crystal; symmetry; functional; remark; formation energy per atom [eV/atom]; measured
hexagonal Lu2Ni2Te; P-6m2; r2SCAN; -; -0.81; -
orthorhombic ZrGeO4 (zirconium germanate); Cmmm; MACE-MPA-0 (machine-learned potential); -; -2.56; -
monoclinic Cs3RbAu2P2; Pm; PBEsol; -; -0.46; -
tetragonal Sc2HfNbO; P4/mmm; PBEsol; -; -1.14; -
rhombohedral KHF2 (potassium bifluoride); R-3m; RPA@r2SCAN; -; -2.36; KHF2 (tetragonal, I4/mcm): formation enthalpy -920.1 kJ/mol, or -2.384 eV/atom (298 K)
cubic Ti3In; Pm-3m; HSE06; doubtful: it includes the strain energy of another functional's geometry; -0.11; -
monoclinic Ca2AuZn3; Cm; r2SCAN+SOC; -; -0.48; -
Fe4Co2Al3Si3; Imm2; TM; doubtful: it includes the strain energy of another functional's geometry; -0.62; -
Ba2CaPbTe4; P2/m; optPBE-vdW; -; -1.47; -
cubic GaSe (gallium selenide); Fm-3m; HSE06+D3(BJ); doubtful: it includes the strain energy of another functional's geometry; -0.44; GaSe (phase not stated): formation enthalpy -38 kcal/mol (298 K)
NbIr2; I4/mmm; PBEsol; -; -0.16; -
orthorhombic TiNb2CN2; Amm2; PBEsol; -; -1.00; -